Calculated properties

| crystal | space group | system | functional | remark | result |
|---|---|---|---|---|---|
| (10-11)-oriented Al2 Pr1 Si2 surface | P-3m1, trigonal | 6.4 Å film | PET-OMat-S (machine-learned potential) | - | surface energy γ 0.75 J m-2 |
| Ba8 Bi5 Te1 | I-4, tetragonal | neutral Te antisite on the Bi site (Te(Bi)) (site 2 of 2), 28-atom cell, from the pure elements | SG4 | doubtful: it includes the strain energy of another functional's geometry | E_form -1.90 eV |
| A15 V3Pd | - | Pt replacing vanadium (Pt(V)), 1 in 24 | HISS | doubtful: the cells may differ in a second way, such as a distortion that only some of them made, so their differences needn't come from the stated change | density of electronic states g(E) within roughly 0.4 eV on either side of the Fermi level 0.578 states/eV per atom |
| Ag2 Ba1 Mg1 O8 V2 | P-3, trigonal | Zr replacing vanadium (Zr(V)), 25% Zr | r²SCAN | - | total spin magnetic moment of the cell 1 μB; largest local magnetic moment (spin contribution) 0.312 μB |
| (100)-oriented Fe5 Mn1 Ni6 surface | C2/m, monoclinic | 12.2 Å film | r²SCAN | doubtful: this method may have relaxed the cell to another structure than the given one | surface energy γ 2.20 J m-2 |
| Hf2 Pd1 Si2 | Immm, orthorhombic | As replacing Si (As(Si)), 1 in 16 | r²SCAN | - | unit-cell parameter a 3.801 angstrom; lattice parameter b 5.392 angstrom; c lattice constant 8.068 angstrom; average bond length at the dopant site (3 nearest neighbors) 2.482 angstrom; change in cell volume per atom 0.354 % |
| Au1 Pd1 Ti4 V2 | Pm, monoclinic | - | HSE06 | - | density of electronic states g(E) within roughly 0.4 eV on either side of the Fermi level 0.579 states/eV per atom |
| AlGe13C2 | Cm | middle pair | r²SCAN | - | unit-cell parameter a 12.69 angstrom; lattice parameter b 14.93 angstrom; c lattice constant 9.184 angstrom; minimum Al–Al separation 3.202 angstrom |
| Mg1 Sc3 Sn1 Zr3 | Pm, monoclinic | - | rSCAN | doubtful: it includes the strain energy of another functional's geometry | E_f -0.19 eV atom⁻¹ |
| Ba2 O1 P2 Sr2 | I4/mmm, tetragonal | - | HSE06 | - | computed energy gap 1.29 eV |
| (110)-oriented Au2 V3 surface | I4/mmm, tetragonal | 6.5 Å film | LDA | - | work function φ 4.71 eV |
| Ba1 Li3 O12 Ta4 | Im-3, cubic | neutral Ta antisite on the Li site (Ta(Li)), 40-atom cell | HSE06 | - | density of electronic states g(E) within roughly 0.4 eV on either side of the Fermi level 0.219 states/eV per atom |